* ordered Hf0.5Ti0.5O2 (space group No. 18), (010)-oriented surface, film thickness 5.1 Å: vdW-DF-cx valence band maximum below the vacuum level 6.60 eV
* hexagonal CsCdBr3, (10-10)-oriented surface, film thickness 13.2 Å: r2SCAN valence band maximum below the vacuum level 6.08 eV
* Zn3SeTe2 (space group P3m1), (11-20) surface, 6.4 Å film: HSE06@PBE valence band maximum below the vacuum level 5.92 eV
* VBGe2 (space group No. 156), (11-20)-oriented surface, film thickness 7.2 Å: r2SCAN valence band maximum below the vacuum level 4.81 eV